First-principles data

[r2SCAN] Rb₄Au₃Cl (Im-3m, #229): density = 5.90 g/cm³, energy above competing phases = 42 meV/atom
[r²SCAN+U] copper molybdate (P2₁/c, #14), temperature: 150: share of the heat-carrying phonons' scattering that is by four-phonon collisions at 150 K by the Boltzmann equation in r2SCAN+U = 23.0 %, free path beyond which half of the heat is carried at 150 K by the Boltzmann equation in r2SCAN+U = 14.3 nm
[r2SCAN] Fe₂Ga (Immm, #71): computed band gap = 0.00 eV
[HSE06] K₁₀Sn(PO₄)₄ (P1, #1): computed least direct gap = 5.30 eV
[r2SCAN] Ge₃Te₄ (R-3m, #166): resistivity at 300 K of a square wire 8 nm wide in r2SCAN = 68.7 μΩ cm
[r2SCAN] Hf2IrCuSn2 (P-4m2): bulk modulus = 136 GPa
[r2SCAN] Fe₂RuBe₂Si₃ (P4/mmm, #123), (111) surface, no spin: work function = 4.69 eV
[r2SCAN] ZrPd₆In (Fm-3m, #225): magnetic moment = 0.00 μB/atom